TiWCo$_{5}$Pt (Pmm2) by mBEEF => cell volume per atom 12 Å^3/atom
RbCdInI$_{4}$Br$_{2}$ (C2), -0.75% equibiaxial strain in (001) by HSE => theoretical direct gap E$_{g}$,dir 3.061 eV, elastic strain energy 0.586 meV per atom, mean in-plane normal stress in the tension-positive convention -0.209 GPa
Mn$_{2}$MoSeTe$_{5}$ (Cm) by rVV10 (remark: doubtful) => E$_{form}$ -0.1 eV per atom
CoCrH6 (R-3) by LDA => magnetic moment per atom 0.4 Bohr magnetons per atom
NaBaAgGeS$_{4}$ (I$\bar{4}$) by DSH => theoretical band gap E$_{g}$ 3.3 eV
RbIBr2 (R-3m), +1.2% uniaxial strain along [0001] by GLLB-SC (remark: doubtful) => directional harmonic mean hole mass ⟨1/m$_{h}$*⟩⁻¹ 2.505 m_0
ScGeTaO$_{6}$ (P4$_{2}$nm) by SevenNet-0 (machine-learned potential) => c$_{44}$ 88.51 GPa, ν$_{VRH}$ 0.288, longitudinal wave velocity of the polycrystalline aggregate 7.066 km/s, polycrystalline shear wave velocity 3.853 km/s, θ$_{D}$^el 569.6 K
Rb2GeBr2I2 (I4/mmm), +2% biaxial strain in the (001) plane, other dimensions held by HSE => theoretical band gap E$_{g}$ 1.9 eV
Tl$_{2}$SnSeTe (P2$_{1}$/m) by MS2 => CBM effective mass 0.18 m_0
Ge3SeTe2 (P3m1) by BLYP (remark: doubtful: it relaxed to a cell whose proportions differ from the given one's by over 8%) => cell volume per atom 32 Å^3/atom
Ca$_{2}$PbI$_{6}$ (P$\bar{3}$1m) by PET-OMat-S+D3(BJ) (machine-learned potential) => c$_{44}$ 6.00 GPa, ν$_{VRH}$ 0.276
Sc$_{2}$AgZn (Pmma) by r²SCAN (remark: doubtful) => distance from zinc to the furthest atom in its first coordination sphere 3.451 angstrom
La$_{2}$SnBr$_{2}$ (P$\bar{3}$m1) by evGW0@r2SCAN => theoretical band gap E$_{g}$ 0.4 eV
Sr2WO4 (I4/mmm), +1% biaxial strain in the (100) plane by vdW-DF3-opt2 => mean density of states in a window of roughly ±0.2 eV centred on E$_{F}$ 0.325 states/eV per atom, elastic strain energy 1.658 meV per atom, mean in-plane normal stress in the tension-positive convention 2.173 GPa
Hf$_{4}$Fe$_{3}$Co (Pmmm) by LDA (remark: doubtful) => cell volume per atom 14 Å^3/atom
HfSiO$_{4}$ (Cmmm), -2.4% equibiaxial strain in (010) by GGA-PBEsol => directional harmonic mean hole mass ⟨1/m$_{h}$*⟩⁻¹ 1.682 m_0, mean in-plane normal stress in the tension-positive convention -21.21 GPa